| formula | space group | system | theory | remark | result |
|---|---|---|---|---|---|
| amorphous gallium-zinc oxide (1:5 Ga:Zn) | - | O atom (bonded to 3 Zn at 1.89 to 1.92 Å), defect-free, melt-quenched sample 1 | r2SCAN with semicore states | such values missed their lab check; a learned potential made the glass | oxygen-17 quadrupolar coupling C_Q 4.45 MHz |
| amorphous indium-zinc oxide (1:1 In:Zn) | - | O atom (bonded to 3 In and 1 Zn; 2.59 Å from the defect) at interstitial H (charge -1; as H on metal; nearest metals Zn at 1.6 Å, In at 1.9 Å, Zn at 2.4 Å, Zn at 2.7 Å and In at 2.8 Å) | HSE06 on r2SCAN geometries | such values missed their lab check; a learned potential made the glass; usually not the lowest form at this charge | oxygen-17 quadrupolar coupling C_Q 2.38 MHz |
| monoclinic HfO2 | P21/c | interstitial H next to interstitial N, net spin 1 μB at charge -1 and 0 μB at charge -2, in a metastable form at charge -2 | HISS + one-dimensional multiphonon theory with HSE06 coupling | one charge is never the lowest (negative U); the same atoms are lower as another defect; the host also self-traps holes; from an extrapolated curve; other routes probably dominate; near or past the s-wave limit, so it only shows fast capture; depends on where the coupling is taken; such values missed their lab check badly, and real capture can be far faster | hole-capture cross section of the -2 charge state at room temperature, direct multiphonon process 4.3e-19 cm² |
| the reaction Ru(CH2CHCHCH2)* + O* → Ru* + CH2CHCHCH2O* on Ru(0001) | - | - | RPBE//rev-vdW-DF2 | - | energy barrier measured from the isolated adsorbed reactants 2.28 eV |